crystal, symmetry, system, theory, volume per atom [Å^3/atom]
cubic Nb1 V4 Zr1, F-43m, uniaxial strain ε = +0.5% along [111], r2SCAN, 16
1T-HfSe2, P-3m1, +1.6% uniaxial strain along [1-100], rVV10, 26
cubic In1 Ir4 Y1, F-43m, -, r2SCAN+rVV10, 17
Hf4PtZn, Cmmm, -, HSE06, 20
tetragonal Br4 Cl2 Rb2 Te1, I4/m, -, PET-OMat-S (machine-learned potential), 37
Zr2ReRh, P4/mmm, -, MACE-MPA-0 (machine-learned potential), 18
KZnSH, R-3m, -, r2SCAN+D3(BJ)-ATM+SOC, 19
monoclinic Al2 Li2 Se3 Te1, C2, -, r2SCAN, 25